Calculations on Ca2Au4InSi3 in P-4m2 with DFT (r2SCAN) yield a nearest neighbours (Au–Si) of 2.39 Å, a nearest neighbours (Au–In) of 2.72 Å and a nearest neighbours (Ca–Si) of 3.24 Å.